Calculated properties

## Br-passivated 2×1 Si(100) surface with each dimer atom capped by a single Br, one impact of a neutral 25 eV Ar atom, incident along the normal, on a line that passes 0.53 Å from Si 2.5 Å below the top and 1.39 Å from Si 3.8 Å below the top, slab at 0 K, depths below the host's highest atom, negative above it
r²SCAN molecular dynamics results
remark: one trajectory, not a mean
change in potential energy ΔU at t = 37.9 fs: 1.82 eV
change in potential energy ΔU at t = 44.1 fs: 1.42 eV
change in potential energy ΔU at t = 64.2 fs: 13.03 eV
change in potential energy ΔU at t = 86.2 fs: 9.93 eV
change in potential energy ΔU at t = 239.2 fs: 13.20 eV
change in potential energy ΔU at t = 356.8 fs: 10.43 eV